First-principles data

Crystal & Symmetry & Case & Functional & Substitution energy [eV] \\
\hline
RuNiSi2 & P4/mmm & Pd substituting for Ru, 1 in 8 & DFT (PBEsol) & 1.1 \\